DFT results

[hybrid DFT (HSE06)] monoclinic TlInBr3 in P21/c, #14: calculated band gap = 3.59 eV
[r2SCANh] orthorhombic SrMgGe in Pnma, #62: calculated band gap = 0.62 eV
[hybrid DFT (HSE06)] monoclinic Li2H3IO6 in P21/m, #11: calculated band gap = 4.50 eV
[G0W0 with spin-orbit coupling] Al5O6(AsO4) in Pmn21: calculated band gap = 7.42 eV
[DD-RSH-CAM with spin-orbit coupling] orthorhombic AgIn2PN4 in Pmn21, #31: calculated band gap = 1.92 eV
[hybrid DFT (HSE06)] hibonite (calcium hexaluminate): calculated band gap = 6.39 eV
[DFT (r2SCAN)] monoclinic Bi2WO6 (bismuth tungsten oxide) in P2/c, #13: calculated band gap = 2.83 eV
[r2SCANh] tetragonal Ag15ZnSiP15N32 in I-4, #82: calculated band gap = 3.13 eV
[hybrid DFT (HSE06)] orthorhombic Y2CdSe4 in Imma, #74: calculated band gap = 1.94 eV
[B3LYP] tetragonal Zn8Be8Ge15WN32 in P-4, #81: calculated band gap = 1.21 eV
[hybrid DFT (HSE06)] cubic Ca3B2N4 in I213, #199: calculated band gap = 3.34 eV
[hybrid DFT (HSE06)] tetragonal Ba5Sr3Ca8Si8 in P4mm, #99: calculated band gap = 0.64 eV